Calculated properties

* Ga7Ni3 in Im-3m, no. 229, compare: structure: PBEsol against the same structure relaxed again PBEsol energy relative to the lower-energy structure in its trial report -9 meV per atom
* rock-salt ScS in Fm-3m, compare: structure: PBEsol against the same structure relaxed again PBEsol energy relative to the lower-energy structure in its trial report 19 meV per atom